Simulation summary

4H-silicon carbide, pair made of a scandium atom occupying a silicon lattice site and a vanadium atom occupying a silicon lattice site, kk configuration on Si sites, total magnetic moment 1 μ_B for q = -1 and 2 μ_B for q = -2 by r²SCAN (remark: the pair isn't bound at some charges; such values missed their lab check) → Franck–Condon relaxation energy in charge state -1 after a vertical transition from charge state -2 0.35 eV, Huang–Rhys factor in charge state -1, starting from the geometry of charge state -2 4.5, effective vibrational energy ħΩ of the charge -1 state along the -1/-2 configuration coordinate 69 meV, Franck–Condon relaxation energy in charge state -2 after a vertical transition from charge state -1 0.34 eV, Huang–Rhys factor in charge state -2, starting from the geometry of charge state -1 4.5, effective vibrational energy ħΩ of the charge -2 state along the -1/-2 configuration coordinate 66 meV
zinc-blende GaAs (space group F-43m), S on As's site next to interstitial H, net spin 0 μB at charge +2 and 1 μB at charge +1, in a metastable form at charge +1 by DD-r²SCAN (remark: one charge is never the lowest (negative U); the pair isn't bound at some charges; such values missed their lab check) → Franck–Condon relaxation energy in charge state +2 after a vertical transition from charge state +1 0.40 eV, Huang–Rhys factor in charge state +2, starting from the geometry of charge state +1 19, effective vibrational energy ħΩ of the charge +2 state along the +2/+1 configuration coordinate 21 meV, Franck–Condon relaxation energy in charge state +1 after a vertical transition from charge state +2 0.34 eV, Huang–Rhys factor in charge state +1, starting from the geometry of charge state +2 18, effective vibrational energy ħΩ of the charge +1 state along the +2/+1 configuration coordinate 18 meV
alpha-alumina, tungsten in an interstitial position, total magnetic moment 1 μB for q = -1 and 0 μB for q = -2 by r²SCAN (remark: one charge is never the lowest (negative U); such values missed their lab check) → Franck–Condon relaxation energy in charge state -1 after a vertical transition from charge state -2 1.08 eV, Huang–Rhys factor in charge state -1, starting from the geometry of charge state -2 16, effective vibrational energy ħΩ of the charge -1 state along the -1/-2 configuration coordinate 57 meV, Franck–Condon relaxation energy in charge state -2 after a vertical transition from charge state -1 1.06 eV, Huang–Rhys factor in charge state -2, starting from the geometry of charge state -1 16, effective vibrational energy ħΩ of the charge -2 state along the -1/-2 configuration coordinate 56 meV
monoclinic hafnium oxide (space group P2_1/c), pair made of an yttrium atom occupying a hafnium lattice site and hydrogen in an interstitial position, total magnetic moment 0 μB for q = 0 and 1 μB for q = -1 by r²SCAN (remark: one charge is never the lowest (negative U); one charge would lose its carrier to a band; such values missed their lab check) → Franck–Condon relaxation energy in charge state 0 after a vertical transition from charge state -1 0.83 eV, Huang–Rhys factor in charge state 0, starting from the geometry of charge state -1 20, effective vibrational energy ħΩ of the charge 0 state along the 0/-1 configuration coordinate 33 meV, effective vibrational energy ħΩ of the charge -1 state along the 0/-1 configuration coordinate 24 meV
HZO (space group Pc), oxygen–zirconium divacancy, O site, CN = 1 Hf + 2 Zr, ⟨d⟩ = 2.11 Å, M = 0 μB (q = -2) and 1 μB (q = -3) by r²SCAN (remark: such values missed their lab check) → Franck–Condon relaxation energy in charge state -2 after a vertical transition from charge state -3 1.10 eV, Huang–Rhys factor in charge state -2, starting from the geometry of charge state -3 33, effective vibrational energy ħΩ of the charge -2 state along the -2/-3 configuration coordinate 28 meV, effective vibrational energy ħΩ of the charge -3 state along the -2/-3 configuration coordinate 28 meV
α-quartz SiO2 (space group P3221), F on O's site next to Hf on Si's site, net spin 0 μB at charge +1 and 1 μB at charge 0, in a metastable form at charge 0 by HSE06 (remark: it has rearranged away from the named sites; one charge is never the lowest (negative U); such values missed their lab check) → Franck–Condon relaxation energy in charge state +1 after a vertical transition from charge state 0 1.95 eV
wurtzite aluminum nitride, rhenium atom occupying an aluminum lattice site, total magnetic moment 1 μB for q = +1 and 0 μB for q = 0 by HISS (remark: such values missed their lab check) → Franck–Condon relaxation energy in charge state +1 after a vertical transition from charge state 0 0.77 eV, Huang–Rhys factor in charge state +1, starting from the geometry of charge state 0 17, effective vibrational energy ħΩ of the charge +1 state along the +1/0 configuration coordinate 38 meV, Franck–Condon relaxation energy in charge state 0 after a vertical transition from charge state +1 0.76 eV, Huang–Rhys factor in charge state 0, starting from the geometry of charge state +1 17, effective vibrational energy ħΩ of the charge 0 state along the +1/0 configuration coordinate 38 meV
silicon-I, pair made of a gold substitutional and a silicon interstitial, total magnetic moment 0 μB for q = +1 and 1 μB for q = 0 by HISS (remark: it has rearranged away from the named sites; one charge is never the lowest (negative U); such values missed their lab check) → Franck–Condon relaxation energy in charge state +1 after a vertical transition from charge state 0 0.16 eV